DFT results

With RPBE on r²SCAN geometries, we obtain for one impact of a neutral 25 eV C atom on bare monoclinic HfO2(-111) (incident along the normal, aimed at a point 0.1 Å from the highest Hf atom, on a line that passes 1.69 Å from O at the top and 0.10 Å from Hf 0.9 Å below the top, slab at 0 K) (remark: not checked against measurements; one trajectory, not a mean; too near zero to tell its sign) an E(relaxed slab) + E(departed species at rest) − E(initial slab) − E(free projectile) of -0.04 eV.
Calculations on one impact of a neutral 25 eV Ar atom on surface obtained by adding 16.9 F atoms per nm² to pristine Si(100) with tilted dimers in p(2×2) order (normal incidence, aim point 0.1 Å from the highest-lying Si, line–atom distances 1.43 Å (F, 0.7 Å above top) and 1.53 Å (F, 0.7 Å above top), 0 K slab) with RPBE on r²SCAN geometries (remark: not checked against measurements; one trajectory, not a mean) yield an E(relaxed slab) + E(departed species at rest) − E(initial slab) − E(free projectile) of 3.39 eV.
Calculations on one impact of a neutral 25 eV Ar atom on monolayer WSe<sub>2</sub> (normal incidence, aimed 0.1 Å from the highest atom (Se), path passing 0.10 Å from Se at the top and 1.81 Å from W 1.7 Å below the top, slab at 0 K) with DFT-r2SCAN (remark: not checked against measurements; one trajectory, not a mean) yield an E(relaxed slab) + E(departed species at rest) − E(initial slab) − E(free projectile) of 5.33 eV.
Calculations on one impact of a neutral 15 eV Ar atom on amorphous SiO2 with 4.1 Si-CH3 per nm² (incident along the normal, on a line that passes 0.98 Å from H 1.2 Å above the top and 1.54 Å from H 1.4 Å above the top, slab at 0 K) with DFT-r2SCAN (remark: not checked against measurements; a longer run might end differently; one trajectory, not a mean; a learned potential made the glass; too near zero to tell its sign) yield a lasting energy change of the relaxed slab holding the Ar and whatever left it, at rest, relative to the untouched slab and the free projectile of 0.10 eV.
With RPBE on r²SCAN geometries, we obtain for one impact of a neutral 25 eV Ar atom on rearranged form of amorphous Al2O3 with F (incident along the normal, aimed at a point 0.1 Å from the highest Al atom, on a line that passes 0.84 Å from F 1.3 Å above the top and 0.10 Å from Al at the top, slab at 0 K) (remark: not checked against measurements; one trajectory, not a mean; a learned potential made the glass) an E(relaxed slab) + E(departed species at rest) − E(initial slab) − E(free projectile) of 1.15 eV.
Calculations on one impact of a neutral 50 eV Ar atom on clean Si<sub>0.5</sub>Ge<sub>0.5</sub>(100) p(2x2) slab with tilted dimers (incident at 55° from the normal, on a line that passes 1.65 Å from Ge at the top and 1.99 Å from Ge 1.5 Å below the top, slab at 0 K) with r²SCAN+rVV10 on r²SCAN geometries (remark: not checked against measurements; not converged with the k-mesh; one trajectory, not a mean) yield an E(relaxed slab) + E(departed species at rest) − E(initial slab) − E(free projectile) of 2.80 eV.
With RPBE on r²SCAN geometries, we obtain for one impact of a neutral 50 eV Ar atom on adsorbate-free Mo(110) (perpendicular incidence, impact site 0.1 Å from the centre of the largest hollow among the top atoms, path missing one top Mo by 1.56 Å and another top Mo by 1.72 Å, slab temperature 0 K) (remark: not checked against measurements; a longer run might end differently; one trajectory, not a mean) an E(relaxed slab) + E(departed species at rest) − E(initial slab) − E(free projectile) of 2.77 eV.
Calculations on one impact of a neutral 25 eV Ne atom on Si<sub>3</sub>N<sub>4</sub> (amorphous, with F and NH, rearranged) (perpendicular incidence, target point 0.1 Å from the highest Si, line 0.69 Å from F lying 0.6 Å above the top and 0.10 Å from Si lying 0.8 Å below the top, substrate at 0 K) with RPBE on r²SCAN geometries (remark: not checked against measurements; one trajectory, not a mean; a learned potential made the glass) yield an E(relaxed slab) + E(departed species at rest) − E(initial slab) − E(free projectile) of 4.00 eV.